DFT results

compound  case  theory  remark  d_min(O–Zr) [Å]  largest bond length d(O–Zr) [Å]  O–C(ads) bond length [Å]
pristine monoclinic ZrO2(-111)  surface O atom (bonded to 3 Zr, and to C of the adsorbate; 0.3 Å below the adsorbate-free surface's top heavy atom) beside intact adsorbed HCOOH, adsorbate coverage of 0.75 per nm²  r²SCAN+rVV10  at best metastable, as a reacted form is lower  2.23  2.50  1.41